First-principles data

B2GP-PLYP-D3(BJ)//ωB97X-D3(BJ) gives the gas-phase dissociative electron attachment e⁻ + Ga(tBu)3 → Ga(tBu)2 + tBu⁻ (remark: not checked against measurements) a thermodynamic energy threshold E_thr at 0 K of 2.71 eV.
RPBE gives C2H2 adsorbed on bare cubic TaN(100), distorted (coverage 0.65 per nm², intact) (remark: may include a relaxation of the slab itself; the thin slab distorts; the surface is metastable, as it has a lower form; a bond of the surface opens) a shortest C_ads–Ta_surf bond distance of 2.17 angstrom.
optB88-vdW//r2SCAN+rVV10 gives the reaction Si(nPr)(OMe)3 → C6H15O3Si* + H* (by C-H scission; Si(nPr)(OMe)3 = trimethoxy(propyl)silane) on bare Ru(0001) (1.01 nm² cell) (remark: not checked against measurements) an energy of the adsorbed products relative to the separated reactants, with surface annealing of -1.79 eV.
ωB97X-D3(BJ) gives Ga(C2H5)3 + CH3OH → Ga(C2H5)2(CH3O) + C2H6 (gas-phase protonolysis) a Ga-O distance (new bond, first product) of 1.80 angstrom, a Mayer bond order between the newly bonded Ga and O atoms in the first product of 1.03, a Hirshfeld stockholder charge on the first product's gallium atom of 0.55 e, a length of the newly formed H–C bond in the second product of 1.10 angstrom and a BO_Mayer(H–C) of the new bond in product 2 of 0.98.